C-type Sc$_{2}$O$_{3}$, scandium vacancy hopping, ion charge: 3, path: the easiest by HSE06 on a learned potential's paths → migration barrier 2.34 eV
ordered zinc-blende SiGe, migration of the gold interstitial, singly positive by r²SCAN → migration barrier (in all three dimensions) 0.41 eV
wurtzite GaN, migration of the lithium interstitial, singly positive by RPA+ on HSE06's orbitals (remark: this method missed its lab check) → migration barrier (along [0 0 1]) 1.20 eV
diamond-cubic Si, migration of the vanadium interstitial, doubly positive, unpaired electrons: 3 by HSE → migration barrier (in all three dimensions) 1.55 eV
wurtzite ZnSe (space group P6$_{3}$mc), zinc vacancy hopping, ion charge: 2, path: the easiest by r2SCAN on a learned potential's paths → migration barrier 1.26 eV
3C-SiC, migration of the nitrogen interstitial, singly positive, unpaired electrons: 2 by r²SCAN (remark: If the spin changes on the way, to 0 unpaired electrons, the barrier in r2SCAN could be as low as 1.42 eV; If the spin changes on the way, to 0 unpaired electrons, the barrier in HSE06 could be as low as 1.19 eV) → migration barrier (in all three dimensions) 2.69 eV
zinc-blende InP, indium-vacancy-assisted migration of indium-site aluminum, triply negative by HSE → migration barrier (in all three dimensions) 2.24 eV, top of the highest hop in which the guest moves 2.24 eV
zinc-blende ZnS, sulfur-vacancy-assisted migration of sulfur-site chlorine, triply positive by r²SCAN (remark: The guest and the vacancy have formal charges of one sign, so they may repel, and be kept together only by the definition; this method missed its lab check) → migration barrier (in all three dimensions) 1.59 eV
β-Ga$_{2}$O$_{3}$, migration of the fluorine interstitial, singly positive by RPA+ on r2SCAN's orbitals (remark: The lowest form's or the saddle's largest moves, in the smaller cell and then in HSE06, add up to over 0.8 Å, so HSE06's value is less sure; At the highest saddle the closed shell isn't the lowest electronic state; this method missed its lab check) → migration barrier (along [0 1 0]) 1.41 eV
HfO2, F migration by the vacancy mechanism, polar orthorhombic, on O's site, paired with a vacancy of O, charge +1 by RPA+ on HSE06's orbitals (remark: At the highest saddle the closed shell isn't the lowest electronic state; If the spin changes on the way, to 2 unpaired electrons, the barrier in r2SCAN could be as low as 2.42 eV; If the spin changes on the way, to 2 unpaired electrons, the barrier in HSE06 could be as low as 2.57 eV; In r2SCAN, in the smaller cell, this record's own spin lies at only 1.73 eV at the highest saddle of the path with 2 unpaired electrons; this method missed its lab check) → migration barrier (along [0 0 1]) 2.75 eV
cubic Zn$_{16}$Ca$_{6}$N (space group Im-3m), zinc vacancy hopping, path: the easiest by r2SCAN on a learned potential's paths → migration barrier 0.32 eV
rhombohedral AlLaO$_{3}$, migration of the silver interstitial, singly positive by r²SCAN → migration barrier (in all three dimensions) 1.25 eV